Sn₅SeTe₄ (space group R3̄m, rhombohedral) was studied in SevenNet-0 (machine-learned potential), where its bulk modulus equals 42 GPa. Within DFT-PBEsol, MoSi₂C₃ (space group I4̄m2, tetragonal) is found to have a bulk modulus of 220 GPa. PdFeOTe (space group P4/nmm, tetragonal) was studied in DFT-r2SCAN (remark: doubtful: it relaxed to a cell whose proportions differ from the given one's by over 8%), where its bulk modulus equals 88 GPa. Ga₃As₂Sb (space group P3m1, trigonal) was studied in PET-OMAD-S (machine-learned potential), where its bulk modulus equals 56 GPa.